{"compound": "Al8Mo3 intermetallic", "space_group": "C2/m", "system": "vacancy-nitrogen pair (Va_Mo–N_i), V_Mo on the 2a site, β = 101° setting", "method": "PBEsol + defect scattering theory", "remark": "not checked against measurements; only the initial slope, as a whole at.% may add far less; may not be converged with the cell's size", "residual resistivity in the dilute limit (averaged over directions) [μΩ cm per at.%]": 2400}